S-doped Σ11(332)[1-10] symmetric tilt grain boundary in bcc Mo, interstitial solute, N/A = 1.07 nm⁻² | r2SCAN | shortest S-Mo contact 2.27 Å | net atomic charge of the S solute from Bader analysis -1.18 e | dilation normal to the GB plane relative to the clean GB 0.11 Å